First-principles data

formula, case, method, remark, quadrupole coupling C_Q of ¹⁷O [MHz], field-gradient asymmetry η
amorphous InGaZnO4 (cooled at 3 K/ps), "O atom (bonded to 1 In and 2 Ga; 3.05 Å from the defect) at an O vacancy holding one H (charge -1; as H on metal; the missing O was bonded to 1 In, 1 Ga and 1 Zn; nearest metals In at 1.7 Å, Ga at 1.8 Å, Zn at 2.1 Å, Zn at 2.8 Å and Ga at 3.1 Å)", r2SCAN, "such values missed their lab check; a learned potential made the glass; metals trap two of the electrons, and in HSE06 such forms are almost never as stable as charge +1", 4.89, 0.58